Calculated properties

Calculations on B₃P₂N [Cmcm, #63] with PET-OMat-S (machine-learned potential) (remark: doubtful: it includes the strain energy of another functional's geometry) yield an energy of mixing from BN and BP in the P63/mmc structure of 176.3 meV/atom.